an O vacancy near the interface of amorphous La2O3 on amorphous HfO2, 1.5 Å into the amorphous La2O3 from interface 2, at a site bonded to 1 Hf + 2 La, Fermi level at the VBM of amorphous La2O3, against O2 molecules by HSE06 (remark: one site in one model; not checked against measurements) → formation energy (charge +1) 2.66 eV, formation energy (charge 0) 6.65 eV
substitutional tin (Sn_Zn) near the interface in an amorphous Al2O3-on-InGaZn4O7 stack, both layers amorphous, 2.7 Å into the amorphous InGaZn4O7 from interface 2, at a site bonded to 4 O, Fermi level at the VBM of amorphous InGaZn4O7, against grey Sn and hcp Zn by HISS (remark: one site in one model; not converged with the cell's size; a hybrid's energy for a metal is a doubtful reference; not checked against measurements) → formation energy (charge 0) 1.47 eV
H_i near the o-Hf0.5Zr0.5O2(100)/a-SiO2 interface, 6.4 Å into the amorphous SiO2 from interface 1, bonded to 1 O at charge +1, bonded to 1 Si at charge -1, Fermi level at the VBM of orthorhombic Hf0.5Zr0.5O2, against H2 molecules by HISS (remark: one site in one model; the H stays a proton, with its electrons on the stack's own atoms; not checked against measurements) → formation energy (charge 0) 2.39 eV
As_Al near the Al2O3/In0.5Ga0.5As(001) heterointerface on the cation-terminated face, 1.5 Å into the amorphous Al2O3 from interface 1, the upper cation-terminated (001) face of In0.5Ga0.5As against Al2O3, at a site bonded to 4 O, Fermi level at the VBM of In0.5Ga0.5As, against grey As and fcc Al by HISS (remark: one site in one model; not converged with the cell's size; a hybrid's energy for a metal is a doubtful reference; not checked against measurements) → formation energy (charge -1) 6.09 eV